Simulation summary

Formula	System	Theory	Remark	Al–Cl distance in the transition state, breaking bond [angstrom]	net charge on the adsorbate at the saddle point (Bader partitioning) [e]	Change in forward activation energy on including zero-point energy [eV]
decomposition of Al(CH3)2Cl* to Al(CH3)2* + Cl* over Al/Co-terminated CoAl(110) in the presence of coadsorbed CH3 (6.6 nm⁻²)	0.91 nm² surface supercell	rev-vdW-DF2	the barrier may be too high, as the path starts above the reactants' lowest state; the saddle has no imaginary mode on a rigid slab; the layer rearranges into a higher form than its reference, and a lower one may exist	2.85	-0.17	-0.01
decomposition of surface-bound Al(CH3)2Cl to surface-bound Al(CH3)2 and Cl on Al-terminated RuAl(100) bearing an EtCp precoverage of 2.5 per nm²	1.61 nm² surface supercell	rev-vdW-DF2	the saddle has no imaginary mode on a rigid slab; the layer rearranges into a higher form than its reference, and a lower one may exist; the search may have missed a lower arrangement of the layer	3.41	-0.06	-0.04